Simulation summary

DFT-HSE06 predicts that a Li_Ga center in luzonite Ga0.75Al0.25As (an ordered alloy) has a distance between Li and its nearest neighbor As in the 0 charge state of 2.44 angstrom, an off-center distance of the Li dopant, charge state 0 of 0.10 angstrom, a distance between Li and its nearest neighbor As in the -1 charge state of 2.41 angstrom and an off-center distance of the Li dopant, charge state -1 of 0.03 angstrom.